Crystal & Symmetry & Theory & Density of states N(E) averaged over approximately E$_F$ ± 0.2 eV [states/eV per atom] & Mean magnitude of the group velocity on the Fermi surface [10⁵ m/s] \\
\hline
CuPt$_2$Zn & I-4m2 & MS2 & 0.647 & 4.098 \\